Calculated properties

## 1T-lithium vanadium disulfide
PBE results
magnetic moment: 0.00 μB per atom

## KSrSbF6 (space group P3)
HSE06 results
theoretical band gap: 6.22 eV

## LiAlSn5 (space group Imm2)
r2SCAN results
density: 5.04 g/cm³
energy above competing phases: 12 meV/atom
cohesive energy: 3.15 eV/atom

## hexagonal LiZnSb (space group P63mc)
r2SCAN results
density: 5.31 g/cm³
cohesive energy: 2.32 eV/atom
lab value: density 5.222 g/cm³ (GaGeLi type)